α-quartz SiO<sub>2</sub> [P3<sub>2</sub>21, no. 154], C<sub>O</sub>, charge 0, spin 1, about C1 symmetry, nucleus: Si with 3 O at 1.61 to 1.62 Å and 1 C at 1.79 Å, 1.79 Å from the atom with the most spin, the higher in isotropic coupling's size of 2 such by DD-PBE0 on HSE06 geometries -> spin density integrated over the atom's Voronoi cell 0.043 electrons
amorphous In-Ga-Zn-O (In:Ga:Zn = 1:3:2), O atom (bonded to 1 In and 2 Ga; 3.17 Å from the defect) at interstitial H (charge -1; as H on metal; nearest metals Zn at 1.7 Å, In at 1.8 Å, Ga at 2.8 Å, In at 3.2 Å and Zn at 3.2 Å) by r2SCAN (remark: not checked against measurements; a learned potential made the glass; the structure isn't a minimum in HSE06; usually not the lowest form at this charge; without the cell's charged background, about 0.2 eV higher per unit of positive charge; with the core hole its sign may differ) -> initial-state ΔBE(O 1s) vs. the O mean in the defect-free film -0.05 eV, initial-state contribution to the O 1s binding energy shift, referenced to the same atom with no defect present 0.04 eV
wurtzite GaN(0001) film sandwiched between two Pd(111) electrodes under short-circuit boundary conditions, film: 8 cation layers, single domain, electrodes: FCC Pd strained to film, interfaces: abrupt, layer numbering: ascending in the direction of P by r²SCAN+rVV10 (remark: not checked against measurements) -> DOS at the Fermi level in cation layer 7 0.017 per eV per cation, DOS at the Fermi level in cation layer 8 0.033 per eV per cation
gas-phase dissociative ionization e⁻ + MoCp(CO)(NO) → Mo(CO)(NO) + Cp⁺ + 2 e⁻ by PBE0-D3(BJ)//ωB97X-D3(BJ) (remark: not checked against measurements; the double hybrid and the other functionals disagree; a ground state's spin is unsure) -> 0 K thermochemical limit for the reaction 12.66 eV
polar orthorhombic (Pca21) ZrO2 with Gd on 12.5% of the cation sites and F on 6.25% of the anion sites, stress-free, one quasi-random Zr28Gd4O60F4 cell, single domain, axis 1 the long one and 3 along the polarization as counted from fluorite by r2SCAN (remark: not checked against measurements) -> elastic stiffness C<sub>11</sub> 331 GPa, elastic stiffness C<sub>22</sub> 361 GPa, elastic stiffness C<sub>33</sub> 357 GPa, elastic stiffness C<sub>23</sub> 126 GPa, elastic stiffness C<sub>13</sub> 104 GPa, elastic stiffness C<sub>12</sub> 130 GPa
CCHCHCCCO* → CCHCHCC* + CO* on Rh(211) by r²SCAN+rVV10//rev-vdW-DF2 (remark: the same calculation in rev-vdW-DF2 missed its lab check; the slab's lower magnetic state isn't used) -> forward barrier E<sub>a</sub>,fwd, referenced to the adsorbed reactant 0.32 eV
an extra Mo atom in amorphous HfSiO4, charge 0, mean over cells by DD-PBE0 on r²SCAN geometries (remark: not checked against measurements; a learned potential made the glass; charge or spin leaves the guest in some cells) -> overall barrier to travel 10 Å from the most stable position 2.19 eV
overall reaction Mo(C<sub>6</sub>H<sub>6</sub>)<sub>2</sub> (g) + 2SiCl<sub>4</sub> (g) + 4H<sub>2</sub> (g) → MoSi<sub>2</sub> (s) + 2C<sub>6</sub>H<sub>6</sub> (g) + 8HCl (g) by ωB97M-V with measured sublimation enthalpies and rev-vdW-DF2's formation energy of the solid (remark: this method missed its lab check) -> ΔH<sub>rxn</sub>(298 K) 2.54 eV
clean (0001) surface of ruthenium, inhibitor layer of hexanethiol (bound by HexSH → C6H13S* + ½ H2), 1.57 nm² supercell by rev-vdW-DF2//r²SCAN+rVV10 (remark: r2SCAN+rVV10 missed its lab check on layers' densities and losses) -> reaction energy per newly adsorbed molecule as the surface density rises from 3.8 to 4.4 molecules/nm² -2.41 eV, reaction energy per newly adsorbed molecule as the surface density rises from 4.4 to 5.1 molecules/nm² -1.83 eV, reaction energy per newly adsorbed molecule as the surface density rises from 5.1 to 5.7 molecules/nm² -1.86 eV, reaction energy per newly adsorbed molecule as the surface density rises from 5.7 to 6.3 molecules/nm² 0.31 eV
amorphous In-Ga-Zn-O (In:Ga:Zn = 4:2:3), Ga atom (bonded to 4 O at 1.82 to 1.89 Å), quenched structure 6, no defects by r²SCAN with semicore states (remark: such values missed their lab check; a learned potential made the glass) -> ⁷¹Ga NMR quadrupolar coupling parameter C_Q 19.4 MHz
clean a-HfO<sub>2</sub>, etch step *HfF + HF(g) → *HfF-F + H (on 1 O) (HF splitting its H-F bond; once the site has reacted with 1 HF), 1.19 nm² surface cell by ωB97M-V//r²SCAN+rVV10 (remark: not checked against measurements; one patch of a glass that a learned potential made) -> adsorption energy before reaction (negative if bound) -0.57 eV, reaction energy relative to the separated reactants -0.53 eV
alpha-Al2O3 [R-3c], interstitial C, charge +4, no free-carrier scattering, 1e20 defects/cm³ by r²SCAN + T-matrix and Boltzmann transport (remark: this method missed its lab check on dopants that give free carriers; the defect's scattering is probably a little low) -> average defect scattering rate of 2 THz phonons from the force-constant difference alone 1.4 ns⁻¹, average defect scattering rate of 3 THz phonons from the force-constant difference alone 6.5 ns⁻¹, average defect scattering rate of 4 THz phonons from the force-constant difference alone 24 ns⁻¹, average defect scattering rate of 6 THz phonons from the force-constant difference alone 260 ns⁻¹, average defect scattering rate of 8 THz phonons from the force-constant difference alone 290 ns⁻¹, average defect scattering rate of 12 THz phonons from the force-constant difference alone 300 ns⁻¹
polar orthorhombic (Pca21) HfO2 with Y on 3.12% of the cation sites, Sc on 3.12% of the cation sites and compensating vacancies on 1.56% of the O sites, stress-free, one quasi-random Hf30YScO63 cell, lowest unconstrained path found for polarization reversal in 32 formula units by HSE06 on r²SCAN+rVV10 geometries (remark: not checked against measurements) -> transition-state energy for polarization switching, relative to the initial polar state 61.2 meV per formula unit
gas-phase dissociative electron attachment e⁻ + CuH(acac) → CuH⁻ + acac, acac: acetylacetonato by r²SCAN-D4//ωB97X-D3(BJ) (remark: not checked against measurements) -> 0 K thermochemical limit for the reaction 2.35 eV
diamond cubic Si, V<sub>Si</sub>–Al<sub>Si</sub>, charge 0, spin 1/2, about C2h symmetry, nucleus: Si with 4 Si at 2.36 to 2.39 Å, 4.0 Å from the atom with the most spin, mean of 2 alike by r²SCAN on HSE06 geometries (remark: sensitive to the k-mesh) -> spin density integrated over the atom's Voronoi cell 0.013 electrons
isolated neutral F–Ba diatomic system, lowest-energy electronic solution found, head-on encounter, energy as E<sub>CM</sub> by scalar-relativistic CCSD(T) (remark: not checked against measurements; a point of its curve is missing) -> turning-point distance for a collision energy of 1000 eV 0.4935 Å
amorphous Si<sub>3</sub>N<sub>4</sub> with surface densities of 4.3 NH<sub>2</sub> and 4.3 NH per nm², reaction N-H* + HfCp(NMe2)3 → N-Hf(C5H5)(NMe2)2* + HNMe2 (HfCp(NMe2)3 = (cyclopentadienyl)tris(dimethylamido)hafnium) at a full inhibitor layer of pivalic acid (bound by tBuCOOH + NH2* → C5H9O2* + NH3; 3.4 per nm²), less one molecule per cell,, cell footprint 1.16 nm², gas pressure set to 10 Pa by transition-state theory on optB88-vdW//r²SCAN+rVV10 (remark: not checked against measurements; from a constrained structure, not a true saddle; its edge-sharing tetrahedra may be unusually reactive; one patch of a glass that a learned potential made; the slab has a lower form; with estimated vibrations) -> Arrhenius activation energy for reaction from the adsorbed state (250 °C) 3.90 eV, decadic logarithm of the rate coefficient in s⁻¹ for reaction out of the adsorbed state at 250 °C -26.5, log10 of the probability of reaction per gas-surface collision at 250 °C -35.7
Er-substituted GaN in the zinc blende structure, with an Er cation site fraction of 33.3%, zero external stress, random alloy modelled by one Ga<sub>32</sub>Er<sub>16</sub>N<sub>48</sub> SQS by r²SCAN+rVV10 -> cell volume divided by the number of cation sites 26.28 Å³
a-InGaZnO<sub>4</sub> obtained at a quenching rate of 3 K ps⁻¹, O atom (bonded to 1 In, 1 Ga and 2 Zn; to 1 Ga and 2 Zn without the defect; 2.64 Å from the defect) at an O vacancy holding two H (charge 0; as two H on metals; the missing O was bonded to 3 Ga; nearest metals Ga at 1.6 Å, Ga at 2.1 Å, Ga at 2.8 Å, Ga at 2.9 Å and Zn at 3.3 Å) by r2SCAN (remark: such values missed their lab check; a learned potential made the glass; includes a lasting rearrangement of the glass) -> ¹⁷O quadrupolar coupling constant C_Q 2.33 MHz, quadrupole asymmetry parameter η 0.52
an isolated pair of neutral S and Cu atoms, lowest electronic state found, relative to the separate atoms by scalar-relativistic MP2 (remark: not checked against measurements; less sure, as one determinant describes the pair poorly) -> interaction energy at a separation of 0.3 Å 3589.1 eV
Cu [Fm-3m], W-S pair (W on Cu's site and S on Cu's site), 108-site supercell, 4.55 Å apart, on lattice sites 4.37 Å apart, sharing 2 host neighbours by r2SCAN -> change in relaxation volume upon pair formation 0.0 Å³, largest shift in position of any host atom 0.06 Å, W Bader charge 0.56 e, minimum W-Cu distance 2.56 Å, displacement of W from the ideal lattice site 0.02 Å, S Bader charge -0.75 e
LaSn [Cmcm, no. 63], r2SCAN-optimized geometry with lattice parameters c < a < b by r²SCAN + SOC + Boltzmann transport with a constant mean free path (remark: not checked against measurements) -> three-axis average of the transverse orbital MR at a field-mean free path product of 100 T nm 1.2 %, three-axis average of the transverse orbital MR at a field-mean free path product of 1000 T nm 38 %, longitudinal orbital MR ratio [ρ(B) − ρ(0)]/ρ(0) at Bℓ = 100 T nm, three-axis mean 0.55 %, longitudinal orbital MR ratio [ρ(B) − ρ(0)]/ρ(0) at Bℓ = 1000 T nm, three-axis mean 21 %
AlClF<sub>2</sub> adsorbed on IrAl(110) exposing both Al and Ir atoms by RPBE//rev-vdW-DF2 (remark: the same calculation in rev-vdW-DF2 missed its lab check on binding energies) -> harmonic Gibbs free energy of adsorption at 10 Pa and 200 °C -0.13 eV, harmonic Gibbs free energy of adsorption at 10 Pa and 300 °C 0.14 eV, harmonic Gibbs free energy of adsorption at 10 Pa and 400 °C 0.40 eV
gas-phase ion-pair formation e⁻ + TiCp(OH)2 → TiCp(OH)⁺ + OH⁻ + e⁻ by B2GP-PLYP-D3(BJ)//ωB97X-D3(BJ) (remark: not checked against measurements) -> 0 K thermochemical limit for the reaction 9.18 eV